V3ZrSi8 [#8] was studied in PBE (remark: doubtful: it includes the strain energy of another functional's geometry), where its formation enthalpy equals -0.3 eV atom⁻¹.
α-gallium phosphate (-1% strain applied along the [11-20] axis) was studied in PBE, where its energy relative to the unstrained structure equals 0.342 meV atom⁻¹ and its uniaxial stress σ (positive in tension) equals -0.546 GPa.
Within PBEsol, Ge5SSe2Te2 [#8] ((001)-plane biaxial strain: -1.5%) is found to have a cell length a of 7.000 angstrom, a b-axis lattice constant of 3.935 angstrom, a c-axis length of 16.51 angstrom, a crystallographic density D_x of 5.949 g/cm³, a mean nearest-neighbour distance of 2.672 angstrom and a shortest Ge–X distance (X in the first shell) of 2.540 angstrom.
AlGa2InP4 [#38] ((100)-plane biaxial strain: -2%) was studied in GFN1-xTB (tight binding), where its volume equals 22 Å³/atom.
Within PBEsol0, B2NP [#35] (at 1 GPa) is found to have a calculated E_g of 1.8 eV.
Within PBEsol, vacancy-ordered double perovskite cesium hexachlorostannate ((001)-plane biaxial strain: +1.2%) is found to have an energy relative to the unstrained structure of 0.475 meV atom⁻¹ and a mean biaxial stress (tension positive) of 0.198 GPa.
cesium calcium hydride (CsCaH3) [#221] was studied in LDA (remark: without LO-TO splitting), where its top zone-centre optical mode equals 1110 1/cm.
Ga3ScO6 [#8] (under biaxial strain of +3% in the (001) plane, other dimensions fixed) was studied in PBEsol, where its energy relative to the unstrained structure equals 13.77 meV atom⁻¹ and its mean biaxial stress (tension positive) equals 5.869 GPa.
YLiSe2 [#166] was studied in PBEsol, where its volume equals 22 Å³/atom.
ordered Cd0.75Zn0.25Te [#215] was studied in PBE, where its lowest q = 0 optical phonon frequency ν_opt (minus sign if imaginary) equals 35.55 1/cm.
lead fluoride (PbF2) [#19] (cell parameters taken from SnF2) was studied in PBEsol, where its calculated E_g equals 4.1 eV. In the lab, unstrained PbF2 (cubic, Fm-3m) shows a band gap of 5.0 eV.
Sc7AlN8 [Fmm2] was studied in LDA, where its orientationally averaged effective hole mass (harmonic average) equals 0.363 m_0.
ordered Ga0.75Al0.25As [#6] ((001)-plane biaxial strain: -1%) was studied in GFN1-xTB (tight binding), where its volume equals 23 Å³/atom.
Within LAK, NiPtGe2 [#26] ((001)-plane biaxial strain: -1.6%) is found to have a D(E) averaged from about 0.2 eV below to about 0.2 eV above E_F of 0.257 states/eV per atom.
Within r²SCAN, Ni4GeSn [P-6m2] is found to have a volume of 13 Å³/atom.
ordered Ta0.25Nb0.75C [#25] was studied in PBEsol, where its D(E) averaged from about 0.4 eV below to about 0.4 eV above E_F equals 0.226 states/eV per atom.
Within PET-MAD-S 1.6 (machine-learned potential), Ta2NbWS8 [P2/m] (remark: without LO-TO splitting) is found to have a top zone-centre optical mode of 449 1/cm.
Nb7HfN8 [#10] was studied in PET-OMat-S (machine-learned potential), where its lowest q = 0 optical phonon frequency ν_opt (minus sign if imaginary) equals -168.7 1/cm.
KSn4P3O12 [R3c] (+1.2% biaxial strain in the (0001) plane) was studied in PBE (remark: doubtful: the result may have an error that comes from the set-up or the analysis), where its electron effective mass m* equals 1.41 m_0.
BiGaO4 [#152] was studied in SevenNet-l3i5 (machine-learned potential), where its elastic modulus C44 equals 5.85 GPa, its VRH Poisson's ratio equals 0.375, its v_L (polycrystal) equals 2.001 km s⁻¹, its v_t (polycrystal) equals 0.896 km s⁻¹ and its Debye temperature Θ_D from the average sound velocity equals 116.8 K.
Within PBEsol, B2 AlRh [Pm-3m] (on the lattice of MnRh) is found to have a D(E) averaged from about 0.2 eV below to about 0.2 eV above E_F of 0.279 states/eV per atom.
Li2MnCoP2 [P-4m2] was studied in PBE+rVV10L, where its D(E) averaged from about 0.2 eV below to about 0.2 eV above E_F equals 0.552 states/eV per atom.
Within PET-MAD-S 1.6 (machine-learned potential), SrHgN [#131] is found to have a volume of 21 Å³/atom.
Within PBEsol, InTaSe4 [P2/m] is found to have a calculated E_g of 0.0 eV.